Simulation summary

When AlMn2 (space group I4/mmm) is calculated with r2SCAN with the RPA's correction, the RPA-corrected mean E_vac for a set of vacancies is 1.78 eV.
When L12 Ni3Fe (space group Pm-3m) is calculated with r2SCAN with the RPA's correction, the RPA-corrected mean E_vac for a set of vacancies is 1.66 eV.
We ran r2SCAN with the RPA's correction on NiCo5 (space group P-62m) and found that its RPA-corrected mean E_vac for a set of vacancies is 2.23 eV.
We ran r2SCAN with the RPA's correction on fluorite-type CoSi2 and found that its RPA-corrected mean E_vac for a set of vacancies is 1.57 eV.
When beta-Pd3Mg is calculated with r2SCAN with the RPA's correction, the RPA-corrected mean E_vac for a set of vacancies is 1.51 eV.
We ran r2SCAN with the RPA's correction on Pt3Cd (space group Pm-3m) and found that its RPA-corrected mean E_vac for a set of vacancies is 1.29 eV.
We ran r2SCAN with the RPA's correction on B20 MnSi (space group P213) and found that its RPA-corrected mean E_vac for a set of vacancies is 1.74 eV.
We ran r2SCAN with the RPA's correction on PdCd (space group Pm-3m) and found that its RPA-corrected mean E_vac for a set of vacancies is 1.21 eV.
We ran r2SCAN with the RPA's correction on Al4CuPt (space group P4/mmm) and found that its RPA-corrected mean E_vac for a set of vacancies is 1.83 eV.
We ran r2SCAN with the RPA's correction on YCu (space group Pm-3m) and found that its RPA-corrected mean E_vac for a set of vacancies is 1.58 eV.
We ran r2SCAN with the RPA's correction on Au2CaSi (space group Cmcm) and found that its RPA-corrected mean E_vac for a set of vacancies is 1.00 eV.
When Ni3Ge4 (space group C2/m) is calculated with r2SCAN with the RPA's correction, the RPA-corrected mean E_vac for a set of vacancies is 1.18 eV.